DFT results

[DFT-PBEsol] 2H-indium arsenide (remark: doubtful): shear modulus (Hill average) = 24.01 GPa, Young's modulus (Hill average) = 62.95 GPa, elastic constant C11 = 89.22 GPa, elastic constant C12 = 44.92 GPa, elastic constant C13 = 30.62 GPa, elastic constant C33 = 108.6 GPa [experiment: InAs (F-43m): shear modulus 28 GPa, Young's modulus 74 GPa]
[DFT-PBE] cubic ordered Sc₀.₇₅In₀.₂₅N [Pm3̄m]: shear modulus (Hill average) = 130.0 GPa, Young's modulus (Hill average) = 317.0 GPa, elastic constant C11 = 334.6 GPa, elastic constant C12 = 115.2 GPa, elastic constant C44 = 145.6 GPa
[PET-OMat-S (machine-learned potential)] cubic lithium sulfide: shear modulus (Hill average) = 32.71 GPa, Young's modulus (Hill average) = 77.34 GPa, elastic constant C11 = 84.32 GPa, elastic constant C12 = 18.68 GPa, elastic constant C44 = 32.64 GPa
[PET-OMat-S (machine-learned potential)] tetragonal YSc₂GaN₄ [I4/mmm]: shear modulus (Hill average) = 108.4 GPa, Young's modulus (Hill average) = 269.7 GPa, elastic constant C11 = 295.2 GPa, elastic constant C12 = 80.78 GPa, elastic constant C13 = 125.4 GPa, elastic constant C33 = 344.2 GPa
[DFT-PBE] cubic AlN (aluminum nitride) [Fm3̄m]: shear modulus (Hill average) = 219.8 GPa, Young's modulus (Hill average) = 508.1 GPa, elastic constant C11 = 418.0 GPa, elastic constant C12 = 160.5 GPa, elastic constant C44 = 314.4 GPa [experiment: AlN (P63mc): shear modulus 131 GPa (ceramic, average over several tests, plate impact tests), Young's modulus 345 GPa (bulk value)]
[MACE-MPA-0 (machine-learned potential)] monoclinic Sc₂TaNbO₈ [C2]: shear modulus (Hill average) = 64.34 GPa, Young's modulus (Hill average) = 169.2 GPa, highest zone-centre vibration of the computed cell = 818.5 cm⁻¹, energy relative to the P2 order with 75% unlike pairs = 40.40 meV/atom, Poisson's ratio (Hill average) = 0.315, longitudinal speed of sound in a polycrystal = 6.515 km/s
[PET-OMAD-S (machine-learned potential)] orthorhombic Sc₅Nb [Pmm2]: shear modulus (Hill average) = 32.05 GPa, Young's modulus (Hill average) = 82.38 GPa
[MACE-MPA-0 (machine-learned potential)] trigonal SrCdSnH₂ [P3m1]: shear modulus (Hill average) = 21.15 GPa, Young's modulus (Hill average) = 54.27 GPa, elastic constant C11 = 83.67 GPa, elastic constant C12 = 44.34 GPa, elastic constant C13 = 25.57 GPa, elastic constant C33 = 44.88 GPa
[PBE+D3(BJ)] orthorhombic MgCl₂ (magnesium chloride) [Pmma]: shear modulus (Hill average) = 8.29 GPa, Young's modulus (Hill average) = 21.98 GPa, energy relative to the R-3m structure = 145.8 meV/atom, Poisson's ratio (Hill average) = 0.326
[DFT-PBE] rhombohedral ordered Al₀.₅Ga₀.₅N [R3m]: shear modulus (Hill average) = 110.9 GPa, Young's modulus (Hill average) = 276.6 GPa, elastic constant C11 = 366.2 GPa, elastic constant C12 = 107.9 GPa, elastic constant C13 = 74.70 GPa
[EAM (force field)] hcp silver: shear modulus (Hill average) = 30.08 GPa, Young's modulus (Hill average) = 82.36 GPa, elastic constant C11 = 152.6 GPa, elastic constant C12 = 92.86 GPa, elastic constant C13 = 68.86 GPa, elastic constant C33 = 177.9 GPa [experiment: Ag (Fm-3m): shear modulus 30.3 GPa (293 K, isotropic aggregate); Ag (fcc, Fm-3m): Young's modulus 75.8 GPa]
[DFT-PBEsol] tetragonal Ca₂ZrTiO₆ [P4/mmm]: shear modulus (Hill average) = 96.46 GPa, Young's modulus (Hill average) = 244.8 GPa, elastic constant C11 = 301.0 GPa, elastic constant C12 = 146.8 GPa, elastic constant C13 = 84.82 GPa
[PET-OMAD-S (machine-learned potential)] Cd2Zn2STe3 [Cm]: shear modulus (Hill average) = 18.41 GPa, Young's modulus (Hill average) = 48.95 GPa
[SevenNet-0 (machine-learned potential)] trigonal Hf₂Zr₄CP₅ [P3m1]: shear modulus (Hill average) = 66.12 GPa, Young's modulus (Hill average) = 171.4 GPa, elastic constant C11 = 226.0 GPa, elastic constant C12 = 83.83 GPa, elastic constant C13 = 112.6 GPa, elastic constant C33 = 191.7 GPa
[SevenNet-l3i5 (machine-learned potential)] CsBa2PBr2 [P-6m2]: shear modulus (Hill average) = 10.14 GPa, Young's modulus (Hill average) = 26.26 GPa, elastic constant C11 = 30.23 GPa, elastic constant C12 = 13.04 GPa, elastic constant C13 = 14.14 GPa, elastic constant C33 = 55.70 GPa
[MACE-MPA-0 (machine-learned potential)] layered LiRhO2 [R-3m]: shear modulus (Hill average) = 41.39 GPa, Young's modulus (Hill average) = 111.2 GPa, elastic constant C11 = 205.9 GPa, elastic constant C12 = 115.6 GPa, elastic constant C13 = 69.32 GPa, elastic constant C33 = 167.8 GPa